compound & symmetry & system & functional & remark & result \\
\hline
Al4NAs3 & C2 & neutral H interstitial, 48-atom cell & HSE06 & - & electronic density of states near the Fermi level (within about 0.4 eV) 0.124 states/eV per atom \\
Yb4Bi3 & #220 & neutral carbon interstitial, 28-atom cell & PBEsol & doubtful: the average over energy may be far from the value at the Fermi level itself, and can even change the other way & electronic density of states near the Fermi level (within about 0.4 eV) 7.659 states/eV per atom \\
CaCu2O3 & #59 & - & r2SCAN+SOC & - & electronic density of states near the Fermi level (within about 0.4 eV) 0.274 states/eV per atom \\
Pd12InSb3 & P4/mmm & Cd substituting for Sb (site 1 of 2), 1 in 6 & SOGGA & - & electronic density of states near the Fermi level (within about 0.4 eV) 0.363 states/eV per atom \\
Y2Ni2Al3Ga & Cm & - & PBEsol & - & electronic density of states near the Fermi level (within about 0.4 eV) 0.459 states/eV per atom; modulus of rigidity (Hill average) 58.36 GPa; VRH Young's modulus 146.2 GPa; maximum zone-centre vibrational frequency of the computational cell 365.5 cm-1; energy relative to the composition-weighted average of YNiGa2 and YNiAl2 in their Cmcm forms -1.012 meV per atom; isotropic Poisson ratio (VRH) 0.253 \\
SrCaBi6 & #123 & bismuth-site germanium (next to 8 Bi and 4 Sr), 1 in 24 & HSE06 & doubtful & electronic density of states near the Fermi level (within about 0.4 eV) 0.437 states/eV per atom \\
Co8Ni & #139 & neutral carbon interstitial, 27-atom cell & r2SCAN & - & electronic density of states near the Fermi level (within about 0.4 eV) 0.890 states/eV per atom; spin polarisation near the Fermi level -68.91 %; total magnetic moment per cell 43.95 μ_B; maximum site-projected spin moment 1.972 μ_B \\
Pd13Sn2 & #2 & neutral vacant tin site, 30-atom cell & HSE06 & - & electronic density of states near the Fermi level (within about 0.4 eV) 0.835 states/eV per atom \\
Ta3NbV2C6 & #99 & vanadium-site hafnium (site 1 of 2), 1 in 8 & PBEsol & - & electronic density of states near the Fermi level (within about 0.4 eV) 0.396 states/eV per atom \\
Hf2Nb2SeS3Te4 & #1 & - & r2SCAN+D3(BJ) & doubtful: the average over energy may be far from the value at the Fermi level itself, and can even change the other way & electronic density of states near the Fermi level (within about 0.4 eV) 0.465 states/eV per atom \\
HfRhPtZn & #119 & - & r2SCAN+SOC & - & electronic density of states near the Fermi level (within about 0.4 eV) 0.284 states/eV per atom \\
Zr5Ti3N8 & #123 & zirconium-site tungsten (site 1 of 3), 10% W & PBEsol & - & electronic density of states near the Fermi level (within about 0.4 eV) 0.395 states/eV per atom \\